Calculated properties

Meep, on r2SCAN gives V<sub>2</sub>CoNi<sub>4</sub> (C2/m) a wire-grid polarizer extinction ratio at 365 nm of 34.5 dB and a WGP transmission T (λ = 365 nm) of 72 %.
Meep, on r2SCAN gives NbGeAs (P4/nmm) a wire-grid polarizer extinction ratio at 365 nm of 52.1 dB and a WGP transmission T (λ = 365 nm) of 57 %.